Computed values

r²SCAN+rVV10 predicts that a slab model of the monoclinic Hf₀.₅Zr₀.₅O₂ (011) surface (P21/c, free-standing, 8 cation layers) (Hf and Zr occupying alternate planes, O adatoms in a peroxide configuration, 1 per side per 38 Å² surface cell) (remark: not checked against measurements) has a mean bond length of peroxide O bound to 3 cations (at the face with the lower vacuum level) of 2.31 Å and a mean Bader charge of peroxide O bound to 3 cations (at the face with the lower vacuum level) of -0.77 e.
r²SCAN on r²SCAN+rVV10 geometries gives an F atom (bonded to Cl) of intact adsorbed ClF3 on monoclinic ZrO₂(-111) hydroxylated to 4.5 bridged OH groups/nm² (coverage 0.75 × 10¹⁴ cm⁻²) (remark: at best metastable, as a reacted form is lower) a ground-state partial charge on F from Bader analysis of -0.47 e.
rev-vdW-DF2//r²SCAN+rVV10 predicts that the reaction AsH2C(CH3)3(g) + Cl* → AsHC(CH3)3* + HCl(g) (exchange with a surface group; the molecule's H atom bonds to the surface group's Cl atom, and the rest of the molecule stays on the surface) at a surface Al atom on otherwise clean AlAs(110) surface (As-H at a neighbouring site, 1.36 nm² periodic surface cell) (remark: not checked against measurements; no saddle was found) has an activation barrier from the adsorbed state of 2.24 eV.
r²SCAN-D4/SMD//B3LYP-D4 with 12 explicit outer waters predicts that the aqueous half-reaction [WOCl(OH)3(H2O)]⁻ + e⁻ ⇌ [WCl(OH)5]²⁻ (remark: the method's mean absolute error on like measurements is 0.30 V) has a standard electrode potential vs SHE of -1.50 V.
r²SCAN+rVV10 gives Hf adatom on a free-standing 1H-MoTe₂ monolayer with a V_Te2 column vacancy (top and bottom Te of the same column missing) (where the adatom comes to rest) a net Bader charge of Hf of 1.12 e, a local magnetic moment on the Hf atom from Hirshfeld partitioning of 0.00 Bohr magnetons, a total spin moment of the cell of 0.0 Bohr magnetons and a shortest Hf-Mo distance of 2.62 angstrom.
optB86b-vdW gives a bilayer of ZrSSe (S-Zr-Se from the bottom) on ZrSSe (Se-Zr-S from the bottom) in AcB BcA stacking (sites labeled bottom to top, uppercase for anions and lowercase for cations) (remark: not checked against measurements; sensitive to the choice of valence shells) an energy relative to AcB CaB stacking of 61.16 meV per unit cell and a vertical distance between the nearest atomic planes of adjacent layers of 3.453 angstrom.
HSE gives C replacing O, plus added H, near the interface of an amorphous HfO₂ layer on amorphous In₃GaZn₂O₈ (z = 0.5 Å into amorphous In₃GaZn₂O₈, with z = 0 at interface 1) (remark: one site in one model) an integrated spin density in charge state 0 of 1 Bohr magnetons and a Hirshfeld spin on the main spin-bearing atom, C, q = 0 of 0.56 Bohr magnetons.
r²SCAN+rVV10 gives Cl on Te's site in BiSbTe3 (P2/m) (an ordered alloy, on the 1e site with 2 Sb + 4 Bi neighbours at a mean 3.23 Å) a Bader charge of the Cl atom in charge state +1 of -0.71 e.
rev-vdW-DF2 predicts that the band of the symmetric C-H stretch of CH3 bonded to O (one mode per cell) at the reacting site after the step MeOH → OMe* + H* (MeOH dissociates at a bond to H) on Ru(0001) with 0.25 ML of O in hcp hollows, (2×2) (computational cell 1.0 nm² in area) (remark: such values missed their lab check in r2SCAN+rVV10; the product may have lower forms) has an ω_harm of 2928 cm-1.
r²SCAN gives Cu-doped CdTe (F-43m, 4.5×10²⁰ cm⁻³, 3.12% of Cd sites substituted) (without spin-orbit coupling, r2SCAN+rVV10 cell size and shape kept as before doping, periodically spaced neutral dopants) (remark: not checked against measurements) a dopant-induced VB edge shift (host-core reference) of 0.127 eV, a VBM spectral weight of 86 %, an atom-projected weight of Cu at the valence band edge EV of 14 %, a host-core-aligned shift of the conduction band minimum (CBM) with doping of 0.025 eV, a Bloch character retained by the conduction band edge of 100 % and a Cu-projected weight of the conduction-band edge of 1.0 %.
r²SCAN+rVV10//rev-vdW-DF2 gives the reaction H2O2* → 2 OH* on Mo(110) precovered with 2.3 acac per nm² (1.75 nm² cell, acac: acetylacetonate) (remark: the same calculation in rev-vdW-DF2 missed its lab check on clean surfaces' barriers; the layer rearranges into a lower form than its reference; the layer has a lower arrangement that the search missed; no saddle, as the path falls straight to the products; a reactant or product has no intact minimum) an energy of the highest point on the proposed reaction path with respect to the isolated adsorbed products of 5.18 eV.
CCSD(T)//ωB97X-D3(BJ) predicts that the gas-phase ligand exchange ScBr3 + SiH2Cl2 → ScHBr2 + SiHBrCl2 (remark: not checked against measurements; its basis overbinds saddles with such heavy atoms, so the barrier is probably too low) has an enthalpy of the singlet transition state for step 1 of 2 relative to the separated reactants at 298 K of 41.3 kJ/mol.
r²SCAN+rVV10 gives single Mg atom on freestanding pristine monolayer GaS (saddle-point geometry for through-sheet diffusion) (remark: the highest hop lies on one face, not in the crossing) a ΔE_def(sheet) of 3.24 eV.
optB88-vdW//rev-vdW-DF2 predicts that the reaction Ta(CH2)* → Ta* + CH2* on N-terminated ε-TaN(10-11) (remark: this method puts whole depositions too far uphill) has a reaction energy E_rxn, non-interacting separate adsorbates of 0.36 eV.
r²SCAN+rVV10 gives the ligand transfer F* + SOCl2 → Cl* + SOFCl, which hands Cl to a top Hf atom (originally bonded to 6 F) on HfF₄ (amorphous) (periodic surface cell, 1.39 nm² in area) (remark: one site of one small amorphous model) an interatomic Cl-Hf distance in the activated complex (bond made by the reaction) of 2.47 angstrom, an interatomic S-F distance in the activated complex (bond made by the reaction) of 2.40 angstrom, an interatomic S-Cl distance in the activated complex (bond cleaved by the reaction) of 2.89 angstrom, an interatomic F-Hf distance in the activated complex (bond cleaved by the reaction) of 1.98 angstrom and a lower bound on ν‡, the imaginary frequency at the saddle point of 45 cm-1.
r²SCAN+rVV10 predicts that F-adsorbed Si(100) (θ = 13.5 F/nm², clean starting surface: p(2×2), buckled dimers) (periodic surface cell, 1.18 nm² in area) (remark: a rebuilt layer, which a real surface needn't reach; this method missed its lab check on level shifts) has a HOMO level of the slab's upper half relative to vacuum of -6.67 eV and a conduction band minimum of the slab's upper half relative to vacuum of -5.11 eV.